Calculated properties

scandium bismuth selenide (Sc$_2$BiSe) in P6$_3$/mmc, No. 194 by vdW-DF-cx → net magnetic moment μ 0.00 μ_B/atom
tetragonal perovskite TiSnO3 in P4mm by HSE → net magnetic moment μ 0.00 μ_B/atom
scandium zinc sulfide (Sc$_4$ZnS$_2$) in Cmcm, No. 63 by r²SCAN → net magnetic moment μ 0.00 μ_B/atom
CdIn2SiAs4 in I-42m by HSE06+D3 → net magnetic moment μ 0.00 μ_B/atom
SrCa3Cu in P21/m by r²SCAN → net magnetic moment μ 0.00 μ_B/atom
tin sesquioxide in P2$_1$/c, No. 14 by vdW-DF3-opt2 → net magnetic moment μ 0.00 μ_B/atom
Th$_5$SbTe$_4$ in P4/mmm, No. 123 by r2SCAN+rVV10 → net magnetic moment μ 0.00 μ_B/atom
Zr5C4O in R-3m by r²SCAN → net magnetic moment μ 0.00 μ_B/atom